Simulation summary

formula; theory; remark; step-down hop rate per path at 25 °C [s⁻¹]; step-down hop rate per path at 100 °C [s⁻¹]; step-down hop rate per path at 250 °C [s⁻¹]; step-down hop rate per path at 400 °C [s⁻¹]
single tantalum adatom at an A-type step, with its square microfacet, on Rh(111); transition-state theory on RPBE with PBEsol's prefactor; "the same calculation in r2SCAN+rVV10 missed its lab check on barriers; the adatom is metastable, as it's lower once it enters or rearranges the surface"; 7.9e-09; 0.00010; 4.9; 1900
single Al adatom at an A-type step on Al(111) with 50% W in the edge row, at every other site; transition-state theory on PBEsol; "the same calculation in r2SCAN+rVV10 missed its lab check on barriers; the adatom is metastable, as it's lower once it enters or rearranges the surface; probably depends on the cell's size; the added element's arrangement is assumed; only a scale, as the barrier is under 3 kT"; 2.8e+12; 2.8e+12; 3e+12; 3e+12